| Compound | Case | Theory | Remark | Result |
|---|---|---|---|---|
| gas-phase formation of IrClF$_5$ and SiH$_2$ClF from IrF$_6$ and SiH$_2$Cl$_2$ via ligand exchange | - | PW6B95-D3(BJ)//ωB97X-D3(BJ) | not checked against measurements; DFT didn't confirm the whole path; strong spin-orbit coupling is left out | transition-state enthalpy at 298 K (relative to the separated reactants, quartet path, step 2 of 2) 73.0 kJ/mol |
| the gas-phase addition MoO2I2 + NH3 → Mo(NH2O)(OH)I2 | - | ωB97M-V//ωB97X-D3(BJ) | not checked against measurements; part of the path wasn't followed, so the barrier may be higher | TS enthalpy at 298 K vs. separated reactants (triplet path, step 1 of 2) 256.7 kJ mol⁻¹ |
| gas-phase reaction NH3 + Si(OH)3(Si(OH)3) → SiH(OH)3 + Si(OH)3(NH2) | second reactant: a molecular model of an oxygen vacancy, which is an Si-Si bond; surface modeled: silica | r²SCAN-D4//ωB97X-D3(BJ) | not checked against measurements; another of the model's groups binds in the highest saddle, which may lie too low; one step's saddle wasn't found in DFT | singlet TS enthalpy at 298 K with respect to the isolated reactants (step 1 of 2) 78.0 kJ mol⁻¹ |
| the gas-phase ligand exchange SiCl4 + AlH3 → SiHCl3 + AlH2Cl | - | PBE0-D3(BJ)//ωB97X-D3(BJ) | not checked against measurements | singlet TS enthalpy at 298 K with respect to the isolated reactants (step 1 of 2) -5.3 kJ mol⁻¹ |
| the gas-phase ligand exchange Cu(iPr-amd) + SiH3N(CH3)2 → Cu(N(CH3)2) + SiH3N(C(CH3)(NCH(CH3)2))(CH(CH3)2) | iPr-amd: N,N'-diisopropylacetamidinate | PBE0-D3(BJ)//ωB97X-D3(BJ) | not checked against measurements | singlet TS enthalpy at 298 K with respect to the isolated reactants (step 1 of 2) -74.7 kJ mol⁻¹ |
| gas-phase formation of TiClF$_3$ and BCl$_2$F from TiF$_4$ and BCl$_3$ via ligand exchange | - | CCSD(T)//ωB97X-D3(BJ) | not checked against measurements; part of the path wasn't followed, so the barrier may be higher; its basis overbinds saddles with such heavy atoms, so the barrier is probably too low | relative enthalpy ΔH of the singlet TS at 298 K (separated reactants as zero) 12.6 kJ mol⁻¹ |
| gas-phase oxidative-addition pathway from Co(CO)$_2$(NO) + Si$_2$H$_6$ to Co(SiH$_3$)$_2$(CO)$_2$(NO) | - | PBE0-D3(BJ)//ωB97X-D3(BJ) | the same calculation in ωB97M-V missed its lab check on activation energies; spin-contaminated | singlet TS enthalpy at 298 K with respect to the isolated reactants (step 1 of 2) -13.2 kJ mol⁻¹ |
| gas-phase protolysis Ru(EtCp)(dmpd) + HCl → Ru(EtCp)Cl + Hdmpd | Hdmpd: 2,4-dimethyl-1,3-pentadiene, dmpd: 2,4-dimethylpentadienyl | ωB97M-V//ωB97X-D3(BJ) | this method missed its lab check on activation energies | singlet TS enthalpy at 298 K with respect to the isolated reactants (step 1 of 2) 22.1 kJ mol⁻¹ |
| the gas-phase insertion MoOCl3 + SiH2 → MoO(SiH2Cl)Cl2 | - | r²SCAN-D4//ωB97X-D3(BJ) | the same calculation in ωB97M-V missed its lab check on activation energies | transition-state enthalpy at 298 K (relative to the separated reactants, doublet path, step 2 of 2) -232.1 kJ/mol |
| gas-phase reaction Al(CH3CH(CH3)O)(CH3)2 + Si(OH)3(Si(OH)3) → Al(Si(OH)3)(CH3)2 + Si(OH)3(OCH(CH3)2) | second reactant: a molecular model of an oxygen vacancy, which is an Si-Si bond; surface modeled: silica | PBE0-D3(BJ)//ωB97X-D3(BJ) | not checked against measurements; another of the model's groups binds in the highest saddle, which may lie too low | singlet TS enthalpy at 298 K with respect to the isolated reactants (step 2 of 2) -27.6 kJ mol⁻¹ |
| gas-phase oxidative addition MoCp(CO)(NO) + CH4 → MoH(CH3)Cp(CO)(NO) | - | ωB97M-V//ωB97X-D3(BJ) (ωB97X-V for some structures) | this method missed its lab check on activation energies | singlet TS enthalpy at 298 K with respect to the isolated reactants (step 2 of 2) -2.9 kJ mol⁻¹ |
| the gas-phase addition MoOCl4 + BCl3 → Mo(BCl2O)Cl5 | - | PW6B95-D3(BJ)//ωB97X-D3(BJ) | not checked against measurements | singlet TS enthalpy at 298 K with respect to the isolated reactants (step 1 of 2) 47.8 kJ mol⁻¹ |
| gas-phase reaction WCl$_5$ + N$_2$H$_4$ → W(NH$_2$NH)Cl$_4$ + HCl | - | CCSD(T)//ωB97X-D3(BJ) | the same calculation in ωB97M-V missed its lab check on activation energies; a lower saddle may exist; a far lower saddle may exist; strong spin-orbit coupling is left out; its basis overbinds saddles with such heavy atoms, so the barrier is probably too low | transition-state enthalpy at 298 K (relative to the separated reactants, doublet path, step 2 of 2) -52.7 kJ/mol |
| the gas-phase oxidative addition MoBr4 + H2 → MoH2Br4 | - | r²SCAN-D4//ωB97X-D3(BJ) | the same calculation in ωB97M-V missed its lab check on activation energies; part of the path wasn't followed, so the barrier may be higher | relative enthalpy ΔH of the singlet TS at 298 K (separated reactants as zero) 154.6 kJ mol⁻¹ |
| gas-phase reaction HN(CH3)2 + Si(OH)(OSiH3)3 → H2O + Si(OSiH3)3(N(CH3)2) | second reactant: a molecular model of a lone silanol; surface modeled: silica | r²SCAN-D4//ωB97X-D3(BJ) | not checked against measurements | singlet TS enthalpy at 298 K with respect to the isolated reactants (step 1 of 2) 87.3 kJ mol⁻¹ |
| gas-phase reaction SiCl3(CH2CH2CH3) + Si(NH2)(OSiH3)3 → SiCl2(NH2)(CH2CH2CH3) + SiCl(OSiH3)3 | second reactant: a molecular model of an amino group on oxide; surface modeled: silicon oxynitride | PBE0-D3(BJ)//ωB97X-D3(BJ) | not checked against measurements | singlet TS enthalpy at 298 K with respect to the isolated reactants (step 2 of 2) 37.7 kJ mol⁻¹ |
| gas-phase formation of TiHCl$_3$ and AlH$_2$(CH$_3$) from Ti(CH$_3$)Cl$_3$ and AlH$_3$ via ligand exchange | - | r²SCAN-D4//ωB97X-D3(BJ) | not checked against measurements; a lower saddle may exist | singlet TS enthalpy at 298 K with respect to the isolated reactants (step 2 of 2) -57.8 kJ mol⁻¹ |
| addition MoOF$_4$(g) + BH$_3$(g) → MoH(BH$_2$O)F$_4$(g) | - | CCSD(T)//ωB97X-D3(BJ) | not checked against measurements; its basis overbinds saddles with such heavy atoms, so the barrier is probably too low | singlet TS enthalpy at 298 K with respect to the isolated reactants (step 2 of 2) 41.5 kJ mol⁻¹ |
| the gas-phase ligand exchange Ir(acac)(CO)2 + SiH2Cl2 → IrCl(CO)2 + SiH2ClOC(CH3)(CHC(CH3)(O)) | acac: acetylacetonate | ωB97M-V//ωB97X-D3(BJ) | not checked against measurements | singlet TS enthalpy at 298 K with respect to the isolated reactants (step 2 of 2) 81.8 kJ mol⁻¹ |
| the gas-phase silylation Ir(acac)(cod) + Si2H6 → Ir(SiH3)(cod) + SiH3OC(CH3)(CHC(CH3)(O)) | acac: acetylacetonate, cod: 1,5-cyclooctadiene | PW6B95-D3(BJ)//ωB97X-D3(BJ) | not checked against measurements; a far lower saddle may exist | singlet TS enthalpy at 298 K with respect to the isolated reactants (step 1 of 2) 39.2 kJ mol⁻¹ |
| gas-phase ligand exchange Rh(acac)3 + BH3 → RhH(acac)2 + BH2OC(CH3)(CHC(CH3)(O)) | acac: acetylacetonate | ωB97M-V//ωB97X-D3(BJ) | not checked against measurements | singlet TS enthalpy at 298 K with respect to the isolated reactants (step 2 of 2) -32.9 kJ mol⁻¹ |
| gas-phase silylation Ir(C2H4)2Cp + SiH4 → Ir(C2H4)2(SiH3) + CpH | - | PW6B95-D3(BJ)//ωB97X-D3(BJ) | not checked against measurements | singlet TS enthalpy at 298 K with respect to the isolated reactants (step 1 of 2) 100.2 kJ mol⁻¹ |
| gas-phase reaction Hf(N(CH3)2)3Cp + SiH(NH2)3 → HfH(N(CH3)2)2Cp + Si(NH2)3(N(CH3)2) | second reactant: a molecular model of a hydride on nitride; surface modeled: silicon nitride | PW6B95-D3(BJ)//ωB97X-D3(BJ) | not checked against measurements | singlet TS enthalpy at 298 K with respect to the isolated reactants (step 2 of 2) 8.5 kJ mol⁻¹ |
| the gas-phase addition WO2Cl2 + HCHO → W(HCOO)(OH)Cl2 | - | ωB97M-V//ωB97X-D3(BJ) | not checked against measurements; strong spin-orbit coupling is left out | singlet TS enthalpy at 298 K with respect to the isolated reactants (step 2 of 2) 208.6 kJ mol⁻¹ |